[PBEsol] hexagonal HfN (hafnium nitride) (#194), (10-10) surface plane: γ_surf = 2.1 J m-2